Task: estimate the PBEsol ΔSCF on r²SCAN+rVV10 geometries result for a surface O atom (bonded to 3 Hf, and to Mo of the adsorbate; 1.1 Å below the adsorbate-free surface's top heavy atom) beside the adsorbed product of the step O-MoCl4* + H2O → O-MoCl3(OH)* + HCl (earlier: MoCl5 binds at O-H and loses Cl as HCl) on hydroxylated monoclinic HfO2(-111), with 2.3 terminal OH and 2.3 bridging OH per nm² (coverage 0.76 per nm²) (remark: its lab check passed, but had no case like this; the product may have lower forms).
Answer: O 1s binding energy (referenced to the vacuum level of the adsorbate-free surface, calibrated to one measured line) 535.88 eV and O 1s relative binding energy (substrate line set to zero) 0.54 eV

Q: What does harmonic transition-state theory on rev-vdW-DF2 give for the reaction Rh(C2H4)2(acac)* → Rh(C2H4)(acac)* + C2H4* on Rh(111) precovered with 11.4 Al per nm² (1.57 nm² cell, acac: acetylacetonate) (remark: this method missed its lab check on clean surfaces' barriers; the surface itself rearranges; it may split as it lands; the layer has a lower arrangement that the search missed; the barrier may be far too high, as the path may not begin at the reactant's lowest pose; the search may have missed a lower arrangement of the layer; may be too fast, as any rise to the separated fragments isn't counted)?
A: The log10 of the forward rate coefficient in s⁻¹ at 200 °C is 0.9, the log10 of the forward rate coefficient in s⁻¹ at 300 °C is 3.2 and the log10 of the forward rate coefficient in s⁻¹ at 400 °C is 4.9.

Q: What does r²SCAN+rVV10 give for W_Hf near the interface of monolayer WSe2 capped with amorphous HfO2 (2.7 Å into the amorphous HfO2 from interface 1, at a site bonded to 7 O, Fermi level at the VBM of monolayer WSe2, against bcc W and hcp Hf) (remark: one site in one model; not checked against measurements)?
A: The E_form(q = +2) is 4.89 eV, the E_form(q = +1) is 5.38 eV and the E_form(q = 0) is 6.58 eV.

Q: What does DFT-r2SCAN give for an In atom (bonded to 4 O; to 5 O without the defect; 3.27 Å from the defect) at an O vacancy holding two H (charge +2; as one H on metal and a hydroxyl; the missing O was bonded to 2 In and 2 Zn; nearest metals Zn at 1.9 Å, In at 2.4 Å, Zn at 2.7 Å, In at 2.7 Å and Zn at 3.1 Å) in amorphous InZnO_x (In/Zn = 1/2) (remark: not checked against measurements; a learned potential made the glass; without the cell's charged background, about 0.2 eV higher per unit of positive charge; with the core hole its sign may differ)?
A: The In 1s binding energy shift without final-state effects, relative to the In average in the defect-free film is 0.30 eV and the In 1s binding energy shift in the initial-state approximation, relative to the same atom without the defect is 0.35 eV.

Q: What does DLPNO-CCSD(T)/CBS//B3LYP-D4 plus ωB97M-V/SMD solvation give for hydrolytic Si–H bond scission in Si(SiH3)F2–H promoted by the acid H3O⁺ in aqueous solution (silicon cluster model) (3 extra explicit H2O, [etchant] = 1 M, associative pathway) (remark: this method missed its lab check; probably too high, as the hydronium must stay beside the bond)?
A: The G_rel of the reactant complex (RC) at 25 °C, with the infinitely separated reactants set to zero is 36.7 kJ/mol, the relative Gibbs energy of intermediate 1 (adduct, 25 °C, separated reactants = 0) is 57.6 kJ/mol, the Gibbs energy ΔG of the 2nd intermediate (addition complex) relative to the infinitely separated reactants at 25 °C is 84.2 kJ/mol, the G(TS3) − G(separated reactants), Si–H breaks, H transfers, 25 °C is 113.7 kJ/mol and the G_rel of the product complex (25 °C, reference: infinitely separated reactants) is -48.3 kJ/mol.

Task: estimate the LC-ωPBE-D3(BJ)/SMD//B3LYP-D4 result for H2SO4 attack on a WO2(OH)-OWO2OH cluster representing WO3 with W–O bond rupture in aqueous medium (route starting with metal binding of the new group, in 1 M pre-associated etchant with 3 extra explicit solvent waters) (remark: this method missed its lab check; the metal has fewer neighbors than in many solids, so may react far more easily than its film; the metal may hold too few waters; ωB97M-V's barriers on metals are below measured ones; forms with a further bridge, which can be much lower, were left out).
Answer: Gibbs free energy barrier at 25 °C (largest rise from the reactants or any preceding minimum) 37.7 kJ/mol and log10(k_Eyring/s⁻¹) per bond at 25 °C with 1 mol/L pre-associated etchant 6.2

Q: What does DFT-r2SCAN give for an O atom (neighbours Ga at 1.92 Å (which has 5 O), Ga at 1.94 Å (5 O), In at 2.11 Å (5 O), Ga at 2.18 Å (5 O); 2.43 Å from the defect) at an O vacancy holding two H (charge 0; as two H on metals; the missing O was bonded to 1 In and 2 Ga; nearest metals Ga at 2.0 Å, In at 2.0 Å, Ga at 2.4 Å, Ga at 3.0 Å and Ga at 3.2 Å) in amorphous In-Ga oxide (In:Ga = 1:5) (remark: such values missed their lab check; a learned potential made the glass)?
A: The ¹⁷O QCC (C_Q) is -2.31 MHz and the EFG asymmetry parameter η is 0.85.

Task: estimate the r²SCAN+rVV10 on r²SCAN geometries result for one impact of a neutral 25 eV Xe atom on Mo(110) with 0.5 ML O in threefold hollows, (2×1) (incident along the normal, on a line that passes 0.97 Å from Mo 0.1 Å below the top and 1.70 Å from Mo at the top, slab at 0 K, at the moment of the greatest force on the projectile) (remark: not checked against measurements; one trajectory, not a mean).
Answer: potential energy relative to the slab at rest and the projectile at infinity 10.82 eV

Task: estimate the r²SCAN+rVV10 result for Nb (single atom) / free-standing pristine 1L 1T-HfSe2 (remark: this method missed its lab check; may not be converged).
Answer: binding energy at the most stable site, relative to the free atom (positive = bound) 4.06 eV, saddle-point energy for permeation relative to the free atom -1.84 eV, energy at the most stable site relative to bulk Nb 2.71 eV and energy at the through-sheet saddle point with respect to bulk niobium 4.92 eV

Task: estimate the transition-state theory on HSE06-D3(BJ)//r²SCAN+rVV10 result for the etch step H2O2(g) → H2O (near the surface, with no covalent bond to it) + O (on the site's own Si and its neighbour Si), with the surface's Si-Si (the named bond) parted (the first reaction of H2O2 near the Si-Si chain bond of (*Si)(*SiH)2SiH) on Si(110), with one H on each top Si atom (1.25 nm² cell) (remark: r2SCAN+rVV10 missed its lab check on barriers; another bond may react more easily).
Answer: log10 reaction rate (s⁻¹ per free site, from gas, 1 Torr, 25 °C) -15.0, log10 reaction rate (s⁻¹ per free site, from gas, 1 Torr, 250 °C) -7.1, log10 reaction rate (s⁻¹ per free site, from gas, 1 Torr, 600 °C) -2.7, log10 of the elementary-step rate constant in s⁻¹ from the adsorbed state at T = 25 °C -7.9 and log10 of the elementary-step rate constant in s⁻¹ from the adsorbed state at T = 250 °C 0.6

Q: What does DFT (LDA) give for Y,P-codoped polar orthorhombic HfO2 (Pca2₁) with 6.25% Y and 6.25% P on the cation sites (fully relaxed (zero stress), one Hf28Y2P2O64 SQS realization, single ferroelectric domain, Voigt axes 1 ∥ long lattice vector and 3 ∥ P counted from fluorite) (remark: not checked against measurements)?
A: The e33 piezoelectric coefficient is -1.86 C/m², the e31 piezoelectric coefficient is -0.20 C/m², the e32 piezoelectric coefficient is -1.97 C/m², the e15 piezoelectric coefficient is -0.09 C/m² and the e24 piezoelectric coefficient is 0.69 C/m².

Task: estimate the RPBE on rescaled rev-vdW-DF2 geometries result for a substitutional Ir impurity at a lattice site 2.3 Å beneath the (111) surface of Pt (remark: the same calculation in rev-vdW-DF2 missed its lab check on pure metals).
Answer: ΔE_sub (Ir from Ir(s), Pt to Pt(s)) 0.26 eV and impurity segregation energy, E(this site) − E(same site type 4.6 Å deep) 0.04 eV